{"compound": "a bilayer of WSSe (S-W-Se from the bottom) on WSSe (Se-W-S from the bottom) midway between AbA BcB and AbA CaC stacking", "system": "at -2% biaxial strain, sites lettered from the bottom, anions in capitals", "method": "rev-vdW-DF2", "remark": "not checked against measurements; sensitive to the choice of valence shells", "energy relative to AbA BcB stacking [meV per unit cell]": 15.60, "van der Waals gap (distance between facing atomic planes) [angstrom]": 3.148}